First-principles data

With MACE-MPA-0 (machine-learned potential), we obtain for Sr replacing La (8-fold site) in La₅Pb₃ (P6₃/mcm, hexagonal) (1/20 substitution) a ΔE_sub of 0.24 eV.

Calculations on a two-dimensional crystal of BAs (boron arsenide) (Fmm2, orthorhombic) (1 ML) with HSE06 yield a calculated bandgap energy of 1.20 eV. When bulk BAs (zincblende, F-43m) is measured, the band gap is 1.82 eV.

Calculations on ordered InTe₀.₅Se₀.₅ (Pmn2₁, orthorhombic) with HSEsol yield a calculated minimum direct band gap of 0.905 eV.

Calculations on Sn substituting for In in InGaO3 (R32) (1 in 8) with PBE yield a unit-cell parameter a of 5.359 Å, a c-axis lattice parameter of 14.18 Å, an average nearest-neighbor distance at the 6-coordinate dopant site of 2.133 Å and a lattice volume change on a per-atom basis of 0.936 %.

With PBEsol, we obtain for a neutral interstitial O atom in C₅Ta₄Zr (C2/m, monoclinic) (periodic cell with 30 atoms) a near-Fermi-level density of states (DOS, window half-width ≈ 0.4 eV) of 0.274 states/eV per atom.

With SevenNet-0 (machine-learned potential), we obtain for InGaNAs (P3m1) (remark: without LO-TO splitting) a highest phonon wavenumber at q = 0 (without LO–TO splitting) of 394 cm-1.

With optB88-vdW, we obtain for a (010)-oriented surface of ordered Sn₀.₂₅Si₀.₇₅ (Fmm2, orthorhombic) (H-passivated thin film, t = 19.3 Å) an electron affinity of 3.95 eV.

With PBE, we obtain for a (100)-oriented surface of CoFe₂Ni₃ (C2, monoclinic) (d_slab = 4.1 Å) a γ_surf of 1.99 J m-2.

Calculations on FKNb₄O₅ (P4/mmm, tetragonal) with LDA yield a near-Fermi-level density of states (DOS, window half-width ≈ 0.4 eV) of 0.242 states/eV per atom.

Calculations on ordered Zn₀.₇₅Hg₀.₂₅Te (P-43m, cubic) with HSE06 yield a calculated bandgap energy of 1.56 eV.

With revPBE+D3(BJ), we obtain for a (100)-oriented surface of beta-gallium oxide (C2/m, monoclinic) (d_slab = 6.0 Å) (remark: doubtful: it includes the strain energy of another functional's geometry) a γ_surf of 0.77 J m-2.

With PBEsol, we obtain for a (010)-oriented surface of Sb₂SeTe₂ (C2/m, monoclinic) (d_slab = 8.4 Å) a mean nearest-neighbor separation of 2.716 Å, a film thickness measured between the outermost atomic centers of 6.425 Å and a separation of the closest pair of atoms of 2.590 Å.

Calculations on a neutral vacancy (14-fold site) in omega-zirconium (P6/mmm, hexagonal) (periodic cell with 36 atoms) with rev-vdW-DF2 yield a near-Fermi-level density of states (DOS, window half-width ≈ 0.4 eV) of 1.141 states/eV per atom.

With PBE, we obtain for a (100)-oriented surface of Cu₂Pt (I4/mmm, tetragonal) (d_slab = 4.1 Å) a near-Fermi-level density of states (DOS, window half-width ≈ 0.2 eV) of 0.706 states/eV per atom.

Calculations on Ba₄Ge₂SSe₄Te₃ (Pm, monoclinic) with r2SCAN yield a mean shortest distance from Te to any other atom of 2.580 Å and a mean shortest distance from S to any other atom of 2.206 Å.

With PBE, we obtain for a (11-20)-oriented surface of CNTiV (R3m, rhombohedral) (d_slab = 5.9 Å) a work function φ of 3.89 eV.